Simulation summary

crystal  space group  system  method  remark  (0/-) thermodynamic transition level above the valence band edge [eV]  (0/-) thermodynamic transition level below the conduction band edge [eV]
Cd3(AsO4)2  P21/c  Si incorporated on the As sublattice, site 4e at 0.08 0.64 0.89  r2SCAN with HSE06 band edges  further charges may be stable  1.64  1.86